First-principles data

When Au10CdSn in C2 (+0.75% biaxial strain in the (001) plane) is calculated with SevenNet-l3i5 (machine-learned potential), the V/N is 18.9 Å3/atom. We ran PBEsol on Ge3C in P3m1 and found that its C13 is 54.48 GPa, its C33 is 229.3 GPa, its C44 is 50.51 GPa, its Voigt-Reuss-Hill Poisson ratio ν_VRH is 0.281, its empirical-model Hv is 7.317 GPa and its longitudinal wave velocity of the polycrystalline aggregate is 5.318 km/s. When spinel Rh2MgO4 in Fd-3m is calculated with r2SCAN, the calculated minimum direct band gap is 1.561 eV. When cubic barium titanate in Pm-3m (uniaxially strained by -2% along [001]) is calculated with HSE06, the calculated minimum direct band gap is 3.258 eV. In experiments on unstrained BaTiO3 (Pm-3m), the band gap is 3.41 eV (thermal gap from high-temperature equilibrium conductivity (above 600 C), conductivity minimum vs PO2).